GGA-PBEsol predicts that a sheet of Bi4S3Te3 (+1% uniaxial strain in its plane, at right angles to a shortest lattice vector) has a transverse strain in the plane of -0.236 %.
GGA-PBE predicts that a 2D slab of ordered In0.75Ga0.25Se (uniaxial strain of +2.4% in the sheet plane, transverse to the shortest primitive vector) has a transverse strain in the plane of -0.578 %.
GGA-PBEsol predicts that a 2D slab of Mo1 Re1 S2 Te2 (uniaxial ε = -2.4% along the shortest lattice translation) has a transverse strain in the plane of 0.605 %.
GGA-PBE gives a 2D slab of Hf1 Se4 Sn1 (uniaxial ε = -1% along the shortest lattice translation) a transverse strain in the plane of 0.236 %.
r²SCAN gives a 2D slab of Mo1 Re1 S6 W1 (uniaxial strain of +1.2% in the sheet plane, transverse to the shortest primitive vector) a transverse strain in the plane of -0.365 %.
r²SCAN predicts that a sheet of PbO (-2.4% uniaxial strain in its plane, at right angles to a shortest lattice vector) has a transverse strain in the plane of 0.659 %.
GGA-PBE gives a 2D slab of Se4 Sn1 Zr1 (uniaxial strain of -1.2% in the sheet plane, transverse to the shortest primitive vector) a transverse strain in the plane of 0.493 %.
GGA-PBEsol gives a 2D slab of Al2 Ga1 In3 Se4 Te2 (uniaxial ε = +1.5% along the shortest lattice translation) a transverse strain in the plane of -0.388 %.
r²SCAN predicts that a sheet of MnSb2F12 (+1.5% uniaxial strain in its plane, at right angles to a shortest lattice vector) has a transverse strain in the plane of -0.457 %.
r²SCAN gives a sheet of Mo2S3Se (+1.5% uniaxial strain along a shortest lattice vector) a transverse strain in the plane of -0.386 %.
GGA-PBEsol gives a 2D slab of Cd1 Cl4 Mn1 (uniaxial strain of +1% in the sheet plane, transverse to the shortest primitive vector) a transverse strain in the plane of -0.313 %.
r²SCAN gives a 2D slab of Hf2 S2 Se4 Zr1 (uniaxial strain of +0.75% in the sheet plane, transverse to the shortest primitive vector) a transverse strain in the plane of -0.147 %.
DFT-LDA predicts that a 2D slab of Cl3 Ga4 N3 (uniaxial ε = -2% along the shortest lattice translation) has a transverse strain in the plane of 0.796 %.
r²SCAN predicts that a 2D slab of Hf1 S2 Se2 Sn1 (uniaxial strain of +1% in the sheet plane, transverse to the shortest primitive vector) has a transverse strain in the plane of -0.209 %.
GGA-PBEsol predicts that a 2D slab of ordered MoS0.5Se1.5 (uniaxial ε = -1.5% along the shortest lattice translation) has a transverse strain in the plane of 0.317 %.
GGA-PBEsol gives a 2D slab of Nb1 S4 W1 (uniaxial strain of -1% in the sheet plane, transverse to the shortest primitive vector) a transverse strain in the plane of 0.283 %.
GGA-PBE gives a 2D slab of O5 V2 (uniaxial ε = -1.5% along the shortest lattice translation) a transverse strain in the plane of 1.378 %.
GGA-PBEsol gives a 2D slab of As2 S3 (uniaxial strain of +1% in the sheet plane, transverse to the shortest primitive vector) a transverse strain in the plane of -0.926 %.
GGA-PBE predicts that a 2D slab of B2 N1 P1 (uniaxial ε = +1.6% along the shortest lattice translation) has a transverse strain in the plane of -0.381 %.
GGA-PBE gives a sheet of HfZrS4 (+3.6% uniaxial strain along a shortest lattice vector) a transverse strain in the plane of -0.695 %.
GGA-PBEsol gives a 2D slab of Hf2 Se8 Ta1 Zr1 (uniaxial strain of -1% in the sheet plane, transverse to the shortest primitive vector) a transverse strain in the plane of 0.198 %.
GGA-PBEsol gives a 2D slab of ordered Sn0.5Ge0.5Se (uniaxial strain of +1.6% in the sheet plane, transverse to the shortest primitive vector) a transverse strain in the plane of -0.795 %.
DFT-LDA gives a 2D slab of ordered Hf0.8Zr0.2S2 (uniaxial strain of +2% in the sheet plane, transverse to the shortest primitive vector) a transverse strain in the plane of -0.329 %.
GGA-PBEsol predicts that a 2D slab of S1 Sn1 (uniaxial ε = +3.2% along the shortest lattice translation) has a transverse strain in the plane of -2.165 %.